Calculated properties

With PBEsol, we obtain for CsSc2CAs (P4mm) a density of 3.577 g/cm³, a mean distance to the nearest neighbour of 2.564 Å, a lattice constant a of 4.402 Å, a lattice constant c of 7.420 Å and a mean distance from Sc to its 2 nearest neighbours of 2.262 Å.

With PBEsol, we obtain for Ga3Sb2As (P-4m2) a density of 5.501 g/cm³, a mean distance to the nearest neighbour of 2.574 Å, a lattice constant a of 4.228 Å, a lattice constant c of 17.82 Å and a mean distance from Sb to its 4 nearest neighbours of 2.625 Å.

Calculations on the indium gallium aluminum phosphide InGaAl2P4 (P-4m2) ((2+2) SL) with PBE yield a density of 3.399 g/cm³, a mean distance to the nearest neighbour of 2.411 Å, a lattice constant a of 3.968 Å, a lattice constant c of 22.48 Å, a mean distance from Ga to its 4 nearest neighbours of 2.406 Å and a mean distance from In to its 4 nearest neighbours of 2.543 Å.

Calculations on Ta2Nb2C2TeS (Pmm2) (3 + 3 superlattice) with PBE yield a density of 10.16 g/cm³, a mean distance to the nearest neighbour of 2.386 Å, a lattice constant a of 3.132 Å, a lattice constant b of 9.877 Å, a lattice constant c of 11.60 Å and a mean distance from Te to its 6 nearest neighbours of 2.720 Å.

With PBEsol, we obtain for Cu2ScGaO4 (P-3m1) (1 + 1 superlattice) a density of 5.412 g/cm³, a mean distance to the nearest neighbour of 1.881 Å, a lattice constant a of 3.086 Å, a lattice constant c of 11.38 Å, a mean distance from Sc to its 6 nearest neighbours of 2.073 Å and a mean distance from Ga to its 6 nearest neighbours of 2.029 Å.

With PBEsol, we obtain for the aluminum gallium arsenide AlGaAs2 (P3m1) ((1+1) SL) a density of 4.451 g/cm³, a mean distance to the nearest neighbour of 2.460 Å, a lattice constant a of 4.011 Å, a lattice constant c of 6.600 Å, a mean distance from Ga to its 4 nearest neighbours of 2.466 Å and a mean distance from Al to its 4 nearest neighbours of 2.459 Å.

Calculations on GaInNAs (P3m1) with PBEsol yield a density of 6.093 g/cm³, a mean distance to the nearest neighbour of 2.237 Å, a lattice constant a of 3.606 Å, a lattice constant c of 6.619 Å and a mean distance from In to its nearest neighbour of 2.169 Å.

With r2SCAN, we obtain for the tantalum molybdenum tungsten nitride Ta2MoWN4 (P-6m2) ((1+1) SL) a density of 13.78 g/cm³, a mean distance to the nearest neighbour of 2.197 Å, a lattice constant a of 2.906 Å, a lattice constant c of 11.50 Å, a mean distance from Mo to its 6 nearest neighbours of 2.216 Å and a mean distance from W to its 6 nearest neighbours of 2.193 Å.